First-principles data

Task: estimate the r2SCAN+rVV10 result for a Mo atom (bonded to 2 O and 2 Cl, and to O of the surface) of intact adsorbed MoO2Cl2 on hydroxylated MgO(111) surface with 13.1 bridging OH groups per nm² (adsorbate coverage of 1.09 per nm²) (remark: a bond of the surface opens).
Answer: Mo–O bond length 1.70 angstrom, shortest Mo–Cl bond 2.31 angstrom, longest Mo–Cl bond 2.42 angstrom, Mo(adsorbate)-O(surface) bond distance 2.09 angstrom and vertical distance above the highest heavy atom of the adsorbate-free surface 2.6 angstrom